First-principles data

Within DFT (PBEsol), Ti3Se (R-3c) (remark: without LO-TO splitting) is found to have a highest phonon wavenumber at q = 0 (without LO–TO splitting) of 367 cm⁻¹.